Task: estimate the r2SCAN+rVV10 result for FeOCl-type ZrNCl (001).
Answer: χ (semilocal DFT) 4.52 eV and ionization energy (IE) calculated with a semilocal XC functional 6.73 eV

Task: estimate the r2SCAN+rVV10 result for TlBi2O4Cl (001) in P4/mmm.
Answer: χ (semilocal DFT) 5.19 eV and ionization energy (IE) calculated with a semilocal XC functional 6.89 eV